Compound, Case, Functional, Remark, Result
hydrogen-terminated germanium (110) with one Ge-H bond per top-layer atom, "etch step (*Ge)(*GeH)2Ge(OH) + HF(g) → (*GeH)2GeF(OH) + *GeH (HF breaking the Ge-Ge back bond), cell area 1.36 nm²", HSE06-D3(BJ)//r2SCAN+rVV10, "its k-points omit Γ, so the gap may be too wide", "computed energy gap E_g of the thin slab with its surface states prior to the reaction 2.47 eV; vacuum-aligned HOMO level of the starting slab -5.30 eV; slab conduction band minimum (CBM) including surface states, relative to vacuum, before reaction -2.83 eV; computed E_g of the thin slab at the TS, surface states included 2.08 eV; computed thin-slab band gap including surface states with the products adsorbed 2.50 eV"
(0001)-oriented beta-Si3N4 with surface concentrations of 6.0 NH2/nm2 and 6.0 NH/nm2, "reaction N-Ti(NMe2)3* + NH3 + NH3 → N-Ti(NH2)(NMe2)2* + HNMe2 + NH3 (co-reactant's ligand exchange; following N-H* + Ti(NMe2)4 → N-Ti(NMe2)3* + HNMe2; the grafted Ti is bonded to one NH of the surface), cell area 1.50 nm²", HSE06-D3(BJ)//r2SCAN+rVV10, -, "computed initial band gap E_g of the thin slab with its surface states 3.93 eV; vacuum-referenced highest occupied level of the unreacted slab -4.83 eV; lowest unoccupied orbital energy of the unreacted slab on the vacuum scale -0.89 eV; computed E_gap (thin slab, incl. surface states, after reaction, any gas product removed) 4.12 eV; position of the slab's highest filled level on the vacuum scale following the reaction and release of any volatile product -4.89 eV; lowest unoccupied eigenvalue of the final-state slab (E_vac = 0, any gas-phase product removed) -0.77 eV"
2×1-reconstructed Si(001) with all other surface sites terminated by H, "reaction Si(SiH3)4(g) → Si(SiH3)3* + SiH3* (dissociative adsorption) at the two atoms of one dimer (bare Si and bare Si), cell area 2.36 nm²", HSE06-D3(BJ)//r2SCAN+rVV10, "its k-points omit Γ, so the gap may be too wide", computed initial band gap E_g of the thin slab with its surface states 1.55 eV; vacuum-referenced highest occupied level of the unreacted slab -5.34 eV; lowest unoccupied orbital energy of the unreacted slab on the vacuum scale -3.79 eV; computed thin-slab E_g at the TS including surface states 1.14 eV; computed band gap of the thin slab with adsorbed products (surface states included) 2.40 eV
hydroxylated m-HfO2(-111) surface with 2.3 nm⁻² terminal and 2.3 nm⁻² bridging OH, "reaction O-H* + TiI4 → O-TiI3* + HI (first ligand exchange), cell area 1.31 nm²", HSE06-D3(BJ)//r2SCAN+rVV10, -, "computed initial band gap E_g of the thin slab with its surface states 5.93 eV; vacuum-referenced highest occupied level of the unreacted slab -7.75 eV; lowest unoccupied orbital energy of the unreacted slab on the vacuum scale -1.82 eV; computed E_gap (thin slab, incl. surface states, after reaction, any gas product removed) 2.36 eV; position of the slab's highest filled level on the vacuum scale following the reaction and release of any volatile product -6.76 eV; lowest unoccupied eigenvalue of the final-state slab (E_vac = 0, any gas-phase product removed) -4.40 eV"
low-cristobalite SiO2(101) with 4.9 OCH3 per square nanometre, "etch step (*O)3Si(OCH3) + HF(g) → (*O)2SiF(OCH3) + *OH (HF breaking the Si-O back bond), cell area 1.63 nm²", HSE06-D3(BJ)//r2SCAN+rVV10, -, "computed energy gap E_g of the thin slab with its surface states prior to the reaction 6.95 eV; vacuum-aligned HOMO level of the starting slab -7.59 eV; slab conduction band minimum (CBM) including surface states, relative to vacuum, before reaction -0.64 eV; computed E_g of the thin slab at the TS, surface states included 6.90 eV"
"hydroxylated α-Al2O3(0001), with 15.3 bridging OH per nm²", "reaction O-Ta(NtBu)(NEt2)2* + H2O → O-Ta(NtBu)(NEt2)(OH)* + HNEt2 (co-reactant's ligand exchange; following O-H* + Ta(NtBu)(NEt2)3 → O-Ta(NtBu)(NEt2)2* + HNEt2; the grafted Ta is bonded to one O and two OH of the surface), cell area 1.37 nm²", HSE06-D3(BJ)//r2SCAN+rVV10, -, "computed initial band gap E_g of the thin slab with its surface states 4.30 eV; vacuum-referenced highest occupied level of the unreacted slab -5.21 eV; lowest unoccupied orbital energy of the unreacted slab on the vacuum scale -0.91 eV; computed thin-slab E_g at the TS including surface states 4.85 eV; computed E_gap (thin slab, incl. surface states, after reaction, any gas product removed) 4.65 eV; position of the slab's highest filled level on the vacuum scale following the reaction and release of any volatile product -5.49 eV"